InAl6Sb7 (R3) by HSE06 hybrid DFT => theoretical smallest direct gap 1.967 eV, hole mass (harmonic mean over directions) 0.184 m_e
YGeTaO6 (P4_2nm) by SevenNet-0 (machine-learned potential) => elastic constant C44 59.72 GPa, Poisson's ratio (Hill average) 0.308, longitudinal speed of sound in a polycrystal 6.539 km/s, transverse speed of sound in a polycrystal 3.446 km/s, elastic Debye temperature 498.8 K
K2BaIrO5 (Immm), pressurized to 6 GPa by r2SCAN-L => volume 14.9 Å³ per atom
HfMo5 (Cmmm), same cell size and shape as VMo5 by HSE06 hybrid DFT => bulk modulus 326 GPa